DFT results

an O vacancy with 2 N in place of 2 O beside it near the interface of amorphous HfO2 on amorphous In2O3, 0.0 Å into the amorphous HfO2 from interface 1
functional: HSE06
remark: one site in one model; the defect moves or rebonds away from this site; includes a wider rearrangement of the stack; an unsure charge correction; this method missed its lab check
transition level above valence band of amorphous In2O3 (+4/+3): 1.61 eV